First-principles data

[DFT (r2SCAN)] KTb2CuSe4 (Cmcm) (remark: with a line 78% as strong at 98 cm⁻¹): dominant Raman peak position (shifts > 50 cm⁻¹) = 171 cm^-1
[r2SCAN+D4] Cd3I2 (C2/m): dominant Raman peak position (shifts > 50 cm⁻¹) = 77 cm^-1, Raman efficiency of the most intense line above 50 cm⁻¹ = 10183.1 10⁻⁹ per cm and steradian, total Raman efficiency S_tot for shifts above 50 cm⁻¹ without LO lines = 20424.4 10⁻⁹ per cm and steradian, area of the most intense Raman band as a percentage of the total spectral area = 50 %, ω_max(Γ) without LO-TO splitting = 196 cm^-1
[DFT (r2SCAN)] ScTaRu2 (Fm-3m): dominant Raman peak position (shifts > 50 cm⁻¹) = 222 cm^-1, ω_max(Γ) without LO-TO splitting = 276 cm^-1
[rev-vdW-DF2] InAsS (Pnma) (remark: with a line 94% as strong at 191 cm⁻¹): dominant Raman peak position (shifts > 50 cm⁻¹) = 62 cm^-1
[r2SCAN+rVV10] Ag2GaBS4 (I-4): dominant Raman peak position (shifts > 50 cm⁻¹) = 309 cm^-1, Raman efficiency of the most intense line above 50 cm⁻¹ = 1298.1 10⁻⁹ per cm and steradian, total Raman efficiency S_tot for shifts above 50 cm⁻¹ without LO lines = 3135.1 10⁻⁹ per cm and steradian, area of the most intense Raman band as a percentage of the total spectral area = 41 %, ω_max(Γ) without LO-TO splitting = 612 cm^-1
[DFT (r2SCAN)] alpha-Na2MoO4 (remark: with a line 96% as strong at 309 cm⁻¹): dominant Raman peak position (shifts > 50 cm⁻¹) = 910 cm^-1
[DFT (r2SCAN)] Mg2TeO5 (C2/c): dominant Raman peak position (shifts > 50 cm⁻¹) = 756 cm^-1, Raman efficiency of the most intense line above 50 cm⁻¹ = 252.3 10⁻⁹ per cm and steradian, total Raman efficiency S_tot for shifts above 50 cm⁻¹ without LO lines = 438.1 10⁻⁹ per cm and steradian, area of the most intense Raman band as a percentage of the total spectral area = 58 %, ω_max(Γ) without LO-TO splitting = 768 cm^-1
[r2SCAN+rVV10] SrCdBiH (P4/nmm) (remark: with a line 73% as strong at 771 cm⁻¹): dominant Raman peak position (shifts > 50 cm⁻¹) = 98 cm^-1
[DFT (r2SCAN)] CF-type CaAl2O4: dominant Raman peak position (shifts > 50 cm⁻¹) = 541 cm^-1, Raman efficiency of the most intense line above 50 cm⁻¹ = 5.3 10⁻⁹ per cm and steradian, total Raman efficiency S_tot for shifts above 50 cm⁻¹ without LO lines = 28.9 10⁻⁹ per cm and steradian, area of the most intense Raman band as a percentage of the total spectral area = 18 %, ω_max(Γ) without LO-TO splitting = 794 cm^-1